GGA-PBEsol run on monoclinic Pt2Fe2NiSi2 (#8) (remark: doubtful: the cell and its end members may not have kept one structure) finished: ΔH_mix relative to Pt2Ni3Si2 (C2/m) and Pt2Fe3Si2 (C2/m) = 22.60 meV/atom